According to r²SCAN, trigonal Zn$_{2}$Be$_{3}$O$_{3}$Te$_{2}$ in No. 150 has a magnetic moment of 0.00 Bohr magnetons per atom.
At the r2SCAN0 level, tetragonal BeF$_{2}$ in No. 137 shows a magnetic moment of 0.00 Bohr magnetons per atom.
According to r2SCAN+U, rhombohedral MoF$_{3}$ in No. 167 has a magnetic moment of 0.00 Bohr magnetons per atom.
At the r²SCAN level, hexagonal Ba$_{7}$H$_{12}$ in No. 174 (remark: the magnetic order is undecided) shows a magnetic moment of 0.11 Bohr magnetons per atom.
At the r²SCAN level, tetragonal Pt$_{2}$IrO$_{6}$ in No. 136 shows a magnetic moment of 0.00 Bohr magnetons per atom.
At the r²SCAN level, trigonal Ti$_{2}$Ta$_{4}$Cr$_{11}$Si in No. 164 shows a magnetic moment of 0.00 Bohr magnetons per atom.
According to HSE, rhombohedral Ni$_{3}$CoO$_{4}$ in No. 166 has a magnetic moment of 0.12 Bohr magnetons per atom.
At the r²SCAN level, orthorhombic SrTcO$_{3}$ shows a magnetic moment of 0.00 Bohr magnetons per atom.